DFT results

When an Al atom (bonded to 3 Cl, and to O of the surface) of intact adsorbed AlCl3 on hydroxylated monoclinic HfO2(001), with 7.6 bridging OH per nm² (coverage 0.95 per nm²) is calculated with HSE06 ΔSCF on r2SCAN+rVV10 geometries (remark: not checked against measurements; at best metastable, as a reacted form is lower), the Al 2p3/2 core-level shift with respect to Al bound to 3 Cl atoms in gaseous AlCl3 is -2.71 eV. When substitutional Pt–V_Ni pair diffusion along the Σ3 (111)[1-10] symmetric tilt grain boundary in CsCl-type NiAl is calculated with r2SCAN (remark: not checked against measurements; a lower path may exist), the Em along [1-10] is 2.72 eV, the Em along [11-2] is 2.72 eV, the minimum migration barrier over directions, relative to the bulk value is -0.34 eV and the migration barrier in the easiest direction minus the bulk's, plus the segregation energy is -0.80 eV.